At the r²SCAN level, Zr4SnN2S (P-6m2, no. 187) shows an elastic constant (C11) of 241 GPa, an elastic constant (C12) of 105 GPa, an elastic constant (C13) of 120 GPa, an elastic constant (C33) of 274 GPa and an elastic constant (C44) of 106 GPa. At the r2SCAN+rVV10 level, K2RuONBr5 (Pnma, no. 62) shows an elastic constant (C44) of 7.5 GPa, an elastic constant (C55) of 7.4 GPa and an elastic constant (C66) of 6.8 GPa. According to r2SCAN+rVV10, C5H6O6U (P2_1/c, no. 14) has an elastic constant (C46) of 3.9 GPa. According to r2SCAN+rVV10, ZrSbS4 (C2/m, no. 12) has an elastic constant (C44) of 35.4 GPa, an elastic constant (C55) of 26.5 GPa, an elastic constant (C66) of 21.0 GPa, an elastic constant (C15) of -8.3 GPa, an elastic constant (C25) of -12.8 GPa and an elastic constant (C35) of -34.5 GPa. At the r²SCAN level, digallium trisulfide (Ga2S3) (Imm2, no. 44) shows an elastic constant (C44) of 30.1 GPa, an elastic constant (C55) of 30.0 GPa and an elastic constant (C66) of 11.6 GPa. According to r2SCAN+rVV10, IrOF2 (Pca2_1, no. 29) (remark: elastically unstable) has an elastic constant (C44) of -4.9 GPa, an elastic constant (C55) of 107 GPa and an elastic constant (C66) of 10.5 GPa. At the r2SCAN+rVV10 level, C18H16O4S2 (P-1, no. 2) shows an elastic constant (C24) of -0.5 GPa, an elastic constant (C25) of 0.7 GPa, an elastic constant (C26) of 0.4 GPa, an elastic constant (C34) of -1.5 GPa, an elastic constant (C35) of 6.7 GPa and an elastic constant (C36) of -0.6 GPa. At the r²SCAN level, MnRhTiS4 (Cm, no. 8) shows an elastic constant (C46) of -3.3 GPa. According to r²SCAN, CoPtGe2 (P2_1/m, no. 11) has an elastic constant (C11) of 322 GPa, an elastic constant (C12) of 135 GPa, an elastic constant (C13) of 124 GPa, an elastic constant (C22) of 237 GPa, an elastic constant (C23) of 117 GPa and an elastic constant (C33) of 236 GPa. According to r²SCAN, TiPtAu (P4/nmm) has an elastic constant (C11) of 231 GPa, an elastic constant (C12) of 192 GPa, an elastic constant (C13) of 142 GPa, an elastic constant (C33) of 305 GPa, an elastic constant (C44) of 75.9 GPa and an elastic constant (C66) of 125 GPa. At the r²SCAN level, CaMgSnO4 (Imma, no. 74) shows an elastic constant (C44) of 66.1 GPa, an elastic constant (C55) of 62.0 GPa and an elastic constant (C66) of 19.7 GPa. According to r²SCAN, Na5Tm4Si4O16F (I-4, no. 82) has an elastic constant (C11) of 200 GPa, an elastic constant (C12) of 90.4 GPa, an elastic constant (C13) of 76.4 GPa, an elastic constant (C33) of 239 GPa, an elastic constant (C44) of 57.9 GPa and an elastic constant (C66) of 54.7 GPa. At the r2SCAN+U level, NiMnO2F2 (P2/c, no. 13) shows an elastic constant (C11) of 199 GPa, an elastic constant (C12) of 119 GPa, an elastic constant (C13) of 109 GPa, an elastic constant (C22) of 246 GPa, an elastic constant (C23) of 98.2 GPa and an elastic constant (C33) of 312 GPa. According to r2SCAN+rVV10, CuHgInTe3 (Cm, no. 8) has an elastic constant (C46) of -5.9 GPa. According to r²SCAN, CaRuSi2 (P21/m) has an elastic constant (C11) of 214 GPa, an elastic constant (C12) of 71.6 GPa, an elastic constant (C13) of 73.8 GPa, an elastic constant (C22) of 180 GPa, an elastic constant (C23) of 83.2 GPa and an elastic constant (C33) of 197 GPa. According to r²SCAN, CuTaO3 (R-3, no. 148) (remark: elastically unstable) has an elastic constant (C15) of -8.0 GPa. At the r2SCAN+rVV10 level, C12H15ClN2OS (P-1, no. 2) shows an elastic constant (C45) of -2.6 GPa, an elastic constant (C46) of -2.6 GPa and an elastic constant (C56) of 1.4 GPa. At the r²SCAN level, NbAuZn (I4mm, no. 107) shows an elastic constant (C11) of 245 GPa, an elastic constant (C12) of 119 GPa, an elastic constant (C13) of 132 GPa, an elastic constant (C33) of 205 GPa, an elastic constant (C44) of 98.4 GPa and an elastic constant (C66) of 49.9 GPa. According to r²SCAN, Na2SnTeO6 (P2_1/c, no. 14) has an elastic constant (C46) of -1.8 GPa. At the r²SCAN level, Y2NiCu3Ga4 (P-4m2, no. 115) shows an elastic constant (C11) of 171 GPa, an elastic constant (C12) of 58.5 GPa, an elastic constant (C13) of 90.3 GPa, an elastic constant (C33) of 156 GPa, an elastic constant (C44) of 47.3 GPa and an elastic constant (C66) of 41.6 GPa. According to r²SCAN, MgCu4Sn (F-43m, no. 216) has an elastic constant (C11) of 192 GPa, an elastic constant (C12) of 78.8 GPa and an elastic constant (C44) of 70.6 GPa. At the r2SCAN+rVV10 level, C23H27BrO4 (P1, no. 1) shows an elastic constant (C24) of 3.8 GPa, an elastic constant (C25) of 3.4 GPa, an elastic constant (C26) of 2.3 GPa, an elastic constant (C34) of 2.7 GPa, an elastic constant (C35) of -2.0 GPa and an elastic constant (C36) of -0.3 GPa. At the r2SCAN+rVV10 level, Y5Se6 (C2/m, no. 12) shows an elastic constant (C44) of 58.9 GPa, an elastic constant (C55) of 59.5 GPa, an elastic constant (C66) of 43.5 GPa, an elastic constant (C15) of -23.9 GPa, an elastic constant (C25) of 21.8 GPa and an elastic constant (C35) of -0.9 GPa. According to r2SCAN+U+rVV10, FeSeBr7 (Pc, no. 7) has an elastic constant (C44) of 6.5 GPa, an elastic constant (C55) of 3.5 GPa, an elastic constant (C66) of 3.7 GPa, an elastic constant (C15) of -0.6 GPa, an elastic constant (C25) of 0.6 GPa and an elastic constant (C35) of -0.6 GPa. According to r²SCAN, BaRhTeO6 (P312, no. 149) has an elastic constant (C11) of 197 GPa, an elastic constant (C12) of 105 GPa, an elastic constant (C13) of 55.5 GPa, an elastic constant (C33) of 114 GPa, an elastic constant (C44) of 34.9 GPa and an elastic constant (C15) of -15.5 GPa. At the r²SCAN level, LaPt2Ga5 (Immm) shows an elastic constant (C11) of 160 GPa, an elastic constant (C12) of 84.2 GPa, an elastic constant (C13) of 58.4 GPa, an elastic constant (C22) of 161 GPa, an elastic constant (C23) of 88.9 GPa and an elastic constant (C33) of 176 GPa. According to r²SCAN, TiNb3B4 (Pmm2, no. 25) has an elastic constant (C44) of 211 GPa, an elastic constant (C55) of 194 GPa and an elastic constant (C66) of 255 GPa. According to r2SCAN+rVV10, C13H32Br2N2O2 (P1, no. 1) has an elastic constant (C45) of -0.7 GPa, an elastic constant (C46) of -0.5 GPa and an elastic constant (C56) of -0.7 GPa. At the r²SCAN level, potassium ammonozincate (K2Zn(NH2)4) (P-1, no. 2) shows an elastic constant (C11) of 29.8 GPa, an elastic constant (C12) of 14.0 GPa, an elastic constant (C13) of 10.1 GPa, an elastic constant (C22) of 41.0 GPa, an elastic constant (C23) of 14.0 GPa and an elastic constant (C33) of 23.0 GPa. At the r2SCAN+rVV10 level, Cu4ZrTe4 (I-42m, no. 121) shows an elastic constant (C11) of 87.0 GPa, an elastic constant (C12) of 42.3 GPa, an elastic constant (C13) of 45.9 GPa, an elastic constant (C33) of 97.1 GPa, an elastic constant (C44) of 32.5 GPa and an elastic constant (C66) of 39.6 GPa. At the r²SCAN level, Ba2Mg2B2TeO10 (Cmce, no. 64) shows an elastic constant (C44) of 94.6 GPa, an elastic constant (C55) of 19.1 GPa and an elastic constant (C66) of 22.3 GPa. According to r²SCAN, ZrTa3 (Cmmm) has an elastic constant (C44) of 37.2 GPa, an elastic constant (C55) of 53.5 GPa and an elastic constant (C66) of 57.3 GPa.